Pu$_{2}$CoZnO$_{8}$ (Cmmm)
functional: r2SCAN+U
E$_{f}$: -2.33 eV per atom

IrRbCl$_{6}$ (R$\bar{3}$m)
functional: r2SCAN+rVV10
average atomic basin volume of rubidium from Bader analysis: 26.1 Å³
average atomic basin volume of iridium from Bader analysis: 13.5 Å³
average atomic basin volume of chlorine from Bader analysis: 28.1 Å³

Pt$_{2}$Ru$_{3}$ (C2/m)
functional: r2SCAN
CIE 1976 lightness: 91
a* (CIELAB colour): 0.00
CIELAB b*: 2
C*: 2

In$_{5}$CrHf (P4/mmm)
functional: r2SCAN
ρλ figure of merit along the worst transport axis: 45.0 ×10⁻¹⁶ Ω m²

KFe4(PO4)3 (P21/c)
functional: r2SCAN+U shifted to the HSE06 gap
direct absorption edge (α = 1 μm⁻¹): 3.78 eV
calculated blueshift of the absorption onset from the bandgap: 0.39 eV
direct absorption edge (α = 10 μm⁻¹): 6.11 eV
direct optical absorption coefficient α at λ = 589 nm: 0.00 per μm
η$_{max}$ of an ideal 0.5 μm thick solar cell (direct transitions only): 0.3 %

AlZn$_{9}$Ag$_{2}$ (P4/mmm)
functional: r2SCAN
remark: elastically unstable
mass per unit volume: 7.75 g/cm^3

InRuCo$_{2}$C (P4/mmm)
functional: r2SCAN
principal EFG component V$_{zz}$ at the C site: -0.63 ×10²¹ V/m²
(V$_{xx}$ − V$_{yy}$)/V$_{zz}$ at the C site: 0.00

YAlO3 (Pnma)
functional: GW (G₀W₀@r2SCAN)
calculated VBM–CBM gap: 8.37 eV